DFT results

PBEsol run on CsCl-type CoSi [Pm-3m] (remark: doubtful: the cell is unstable against strain in DFT) finished: c11 = 196.8 GPa, c12 = 243.7 GPa, c44 = 80.13 GPa
PET-OMat-S (machine-learned potential) run on NiW [R-3m] finished: c11 = 259.8 GPa, c12 = 256.2 GPa, c13 = 131.2 GPa, c33 = 391.3 GPa, c44 = 67.31 GPa
PET-OMat-S (machine-learned potential) run on Fe4Ni [I4/mmm] finished: c11 = 299.2 GPa, c12 = 35.12 GPa, c13 = 119.6 GPa, c33 = 261.3 GPa, c44 = 58.19 GPa
PET-OMat-S (machine-learned potential) run on Heusler MnNi2Si finished: c11 = 191.3 GPa, c12 = 194.8 GPa, c44 = 91.75 GPa
MACE-MPA-0 (machine-learned potential) run on strontium calcium zirconium oxide SrCaZr2O6 [No. 123] finished: c11 = 319.0 GPa, c12 = 80.89 GPa, c13 = 77.76 GPa, c33 = 322.0 GPa, c44 = -5.68 GPa
MACE-MPA-0 (machine-learned potential) run on Pt2GeSi [P4/mmm] finished: c11 = 120.2 GPa, c12 = 142.9 GPa, c13 = 115.0 GPa, c33 = 147.6 GPa, c44 = -23.56 GPa
r²SCAN run on magnesium titanium oxide MgTiO3 [No. 160] (remark: doubtful: the cell is unstable against strain in DFT) finished: c11 = 208.7 GPa, c12 = 136.8 GPa, c13 = 53.90 GPa, c33 = 206.3 GPa, c44 = -371.1 GPa
PET-OMAD-S (machine-learned potential) run on AlB2-type CaSi2 [No. 191] finished: c11 = 96.70 GPa, c12 = 98.94 GPa, c13 = 21.77 GPa, c33 = 96.99 GPa, c44 = 37.55 GPa
PET-OMAD-S (machine-learned potential) run on titanium germanide TiGe [No. 216] (remark: doubtful: the cell is unstable against strain in DFT) finished: c11 = 54.08 GPa, c12 = 66.87 GPa, c44 = -14.42 GPa
PET-MAD-S 1.6 (machine-learned potential) run on AuK2AsCl6 [No. 225] finished: c11 = 32.47 GPa, c12 = 35.56 GPa, c44 = 9.22 GPa
SevenNet-l3i5 (machine-learned potential) run on Co-Cu-In compound CoCuIn [No. 156] finished: c11 = 174.1 GPa, c12 = 113.5 GPa, c13 = 75.90 GPa, c33 = 173.8 GPa, c44 = 10.69 GPa
LDA run on L12 Nb3Si (remark: doubtful: the cell is unstable against strain in DFT) finished: c11 = 131.5 GPa, c12 = 235.1 GPa, c44 = 82.03 GPa
PET-OMAD-S+D3(BJ) (machine-learned potential) run on copper sulfide Cu2S [No. 224] finished: c11 = 72.73 GPa, c12 = 86.76 GPa, c44 = -12.00 GPa
MACE-MPA-0 (machine-learned potential) run on Cu5Co3 [Im-3m] finished: c11 = 139.4 GPa, c12 = 158.1 GPa, c44 = 127.9 GPa
LDA run on ZnSnSSe [No. 160] (remark: doubtful: the cell is unstable against strain in DFT) finished: c11 = 76.95 GPa, c12 = 50.57 GPa, c13 = 9.85 GPa, c33 = 17.35 GPa, c44 = -2.80 GPa
EAM (force field) run on Ti-Ta compound Ti3Ta2 [No. 156] finished: c11 = -77.46 GPa, c12 = 338.7 GPa, c13 = 66.01 GPa, c33 = 207.0 GPa, c44 = 2.49 GPa